Calculated properties

crystal; symmetry; system; method; remark; result
PtAg3; #221; Fe-on-Ag substitution, x_Fe = 4.17%; PBEsol+DMFT; -; "largest lasting magnetic moment of any d shell in the paramagnetic regime 2.901 Bohr magnetons; maximum instantaneous local moment of a d shell 2.987 Bohr magnetons"
Ag2ZnSnS4; I-42m; Mn substituting for Sn, 1 in 4; PBEsol+DMFT; -; "largest lasting magnetic moment of any d shell in the paramagnetic regime 3.950 Bohr magnetons; maximum instantaneous local moment of a d shell 4.103 Bohr magnetons"
Zr3VC2; P63/mmc; neutral C vacancy, 36-atom cell; PBEsol+DMFT; "not the ground state; doubtful: the cells may differ in a second way, such as a distortion that only some of them made, so their differences needn't come from the stated change"; "largest lasting magnetic moment of any d shell in the paramagnetic regime 1.887 Bohr magnetons; maximum instantaneous local moment of a d shell 2.626 Bohr magnetons"
VPd3; Pm-3m; Be substituting for Pd, 1 in 24; PBEsol+DMFT; -; "largest lasting magnetic moment of any d shell in the paramagnetic regime 2.093 Bohr magnetons; maximum instantaneous local moment of a d shell 2.626 Bohr magnetons"
Rh2Sb; #62; (100) surface plane, slab thickness = 5.7 Å; PBEsol+DMFT; -; "largest lasting magnetic moment of any d shell in the paramagnetic regime 0.143 Bohr magnetons; maximum instantaneous local moment of a d shell 1.249 Bohr magnetons; quasiparticle mass renormalization 1.211"
LaIrCoP2; #119; neutral C interstitial, supercell of 25 atoms; PBEsol+DMFT; -; "largest lasting magnetic moment of any d shell in the paramagnetic regime 0.257 Bohr magnetons; maximum instantaneous local moment of a d shell 1.404 Bohr magnetons"
VFeGa; -; (110) thin film, with a thickness of about 10 Å; PBEsol+DMFT; -; "largest lasting magnetic moment of any d shell in the paramagnetic regime 0.541 Bohr magnetons; maximum instantaneous local moment of a d shell 1.938 Bohr magnetons; quasiparticle mass renormalization 1.561"
SrV4O10; #2; -; PBEsol+DMFT; -; "largest lasting magnetic moment of any d shell in the paramagnetic regime 0.896 Bohr magnetons; maximum instantaneous local moment of a d shell 1.597 Bohr magnetons"
MnPt3O8; -; Sb substituting for Pt in a sheet, 1 in 9; PBEsol+DMFT; -; "largest lasting magnetic moment of any d shell in the paramagnetic regime 3.493 Bohr magnetons; maximum instantaneous local moment of a d shell 3.630 Bohr magnetons"
RuSe2; C2/m; sheet, 3 layers; PBEsol+DMFT; -; "largest lasting magnetic moment of any d shell in the paramagnetic regime 0.073 Bohr magnetons; maximum instantaneous local moment of a d shell 1.487 Bohr magnetons"
TaFe4In; F-43m; -; PBEsol+DMFT; -; "largest lasting magnetic moment of any d shell in the paramagnetic regime 1.165 Bohr magnetons; maximum instantaneous local moment of a d shell 2.089 Bohr magnetons"
MoIr3O8; #148; neutral O vacancy defect (next to 2 Ir and 1 Mo), supercell of 24 atoms; PBEsol+DMFT; -; "largest lasting magnetic moment of any d shell in the paramagnetic regime 0.530 Bohr magnetons; maximum instantaneous local moment of a d shell 1.741 Bohr magnetons"